r²SCAN+rVV10 predicts that NaAlS2 (I-42d) has a density of 2.14 g/cm^3, a formation energy ΔEcp relative to the most competing phases of 5 meV/atom and a cohesive energy of the solid of 4.17 eV/atom.